Calculated properties

VW2CN2 (P-6m2)
functional: DFT (PBEsol)
density of states within about 0.2 eV of the Fermi level: 0.333 states/eV per atom
shear modulus (Hill average): 267.6 GPa
Young's modulus (Hill average): 652.6 GPa
elastic constant C11: 736.6 GPa
elastic constant C12: 194.6 GPa
elastic constant C13: 182.0 GPa